Simulation summary

[r2SCAN+rVV10] Bi6LaCa (P4/mmm, tetragonal), (001) facet, terminated by CaBi over 2 Bi: WF = 3.53 eV
[r2SCAN] BaCu2O3 (Cmmm), (101) surface, ending in BaCu2O3 over BaCu2O3: outward displacement of the outermost Cu atoms relative to the slab centre = -0.28 angstrom, outward displacement of the outermost Ba atoms relative to the slab centre = 0.00 angstrom
[r2SCAN with HSE06 band edges] Ca2GeSiN4 (I-4, tetragonal), germanium vacancy (remark: further charges may be stable): (2+/4+) CTL above the VBM = 0.90 eV, (2+/4+) CTL below the CBM = 4.11 eV, (4−/3−) CTL above the VBM = 2.70 eV, (4−/3−) CTL below the CBM = 2.31 eV
[r2SCAN] Ni2UGe2 (I4/mmm, tetragonal), (001) facet, terminated by Ge over 2 Ni and, on the other side, terminated by U over Ge: avg. surface energy γs = 1.58 J m-2, tensile surface stress averaged over both faces and all in-plane directions = 0.4 N/m
[r2SCAN] PdSr (Cmcm, orthorhombic), (010) facet, terminated by Sr over Pd: surface energy per unit area = 0.45 J m-2
[r2SCAN with HSE06 band edges] ScF3 (Pm-3m), interstitial Sc: (2+/3+) CTL above the VBM = 6.10 eV, (2+/3+) CTL below the CBM = 2.70 eV
[r2SCAN with HSE06 band edges] α-YSF, nitrogen dopant on a sulfur site: (+/2+) CTL above the VBM = 0.75 eV, (+/2+) CTL below the CBM = 1.53 eV, (−/+) CTL above the VBM = 0.89 eV, (−/+) CTL below the CBM = 1.39 eV
[r2SCAN+rVV10 with HSE06 band edges] SnZnSbAs (Cc, monoclinic), aluminum dopant on a zinc site, growth conditions giving the lowest defect formation energy: defect formation energy at the valence band maximum (q = +1) = 0.29 eV, defect formation energy at the valence band maximum (q = 0) = 0.80 eV
[r2SCAN+U] Pb2CrF7 (P21/c), (10-2) surface, ending in F over F, F and F, from the bulk band edges: E_vac − E_CBM = 3.48 eV
[r2SCAN with HSE06 band edges] Ba2Y(CO3)2F3 (Pbcn), O vacancy, site 8d at 0.2 0.12 0.86, in the growth that favours it most (remark: further charges may be stable): defect formation energy at the valence band maximum (q = +2) = -3.20 eV, defect formation energy at the valence band maximum (q = +1) = -0.79 eV, defect formation energy at the valence band maximum (q = 0) = 2.16 eV, defect formation energy at the valence band maximum (q = -1) = 8.39 eV, defect formation energy at the valence band maximum (q = -2) = 15.15 eV
[r2SCAN with HSE06 band edges] Zn2MgSe3 (Cc, monoclinic), zinc vacancy, Wyckoff position 4a at (0.0, 0.25, 0.5), chemical potentials most favourable to the defect: formation energy for EF in the middle of the band gap = 1.42 eV
[r2SCAN] CaZr0.75Rh0.25O3 (Pnma), random alloy: average sphere-integrated spin moment magnitude per Rh atom = 0.53 μB